* interstitial H near the interface of amorphous HfO2 on monolayer WS2, 0.4 Å into the monolayer WS2 from interface 1, bonded to 1 O at charge +1, bonded to 1 Hf at charge -1: HSE06+D3(BJ) (remark: one site in one model; this method missed its lab check) Fermi-contact term A_iso for W-183, atom of highest spin density, q = 0 43.4 MHz
* pre-reactive complex for the oxidative addition reaction Rh(CH2CHCH2)(CO) + H2S → RhH(CH2CHCH2)(SH)(CO) in the gas phase, singlet spin state: ωB97M-V//ωB97X-D3(BJ) (remark: not checked against measurements) enthalpy relative to the separated reactants at 298 K -107.3 kJ mol⁻¹
* gaseous Cr(C6H6)(CO)3, name: (benzene)tricarbonylchromium: ωB97M-V//ωB97X-D3(BJ) (remark: not checked against measurements; the double hybrid and the other functionals disagree; the ion is at best metastable; a dipole-bound anion wouldn't show in this basis) adiabatic electron affinity (EA_a) 0.00 eV
* unpassivated clean AlSb(110) surface, neutral Zn atom on Al's site, slab model with a 1.61 nm² lateral cell: rev-vdW-DF2//r²SCAN+rVV10 (remark: r2SCAN+rVV10 missed its lab check) ΔE_seg from layer 6 to the surface layer, negative when the atom prefers the surface layer -0.25 eV, E_seg (layer 6 → layer 2), negative if favorable 0.04 eV, E(layer 3) − E(layer 6) 0.00 eV, segregation energy from the sixth to the fourth atomic layer, negative if favourable -0.01 eV